First-principles data

Cu(100) homoepitaxy under +2% strain at 410 K and a deposition rate of 0.02 ML/s was studied in PBE hop and exchange barriers with kinetic Monte Carlo, where its atoms entering the seed layer via the exchange mechanism equals 0.0 %. Pd(100) homoepitaxy under +2% strain at 350 K and a deposition rate of 0.02 ML/s was studied in PBE hop and exchange barriers with kinetic Monte Carlo, where its atoms entering the seed layer via the exchange mechanism equals 0.0 %.